* hexagonal Bi2Si3O9 (P63/m), point defect Cr_{Bi}, 1 in 4: PBEsol net spin moment of the cell 3 μB, largest spin moment on one atom 2.409 μB
* BaLa2O4 (Fd-3m), Rb substituting for Ba, 1 in 4: HSE06 (remark: doubtful) net spin moment of the cell 0.000 μB, largest spin moment on one atom 0.001 μB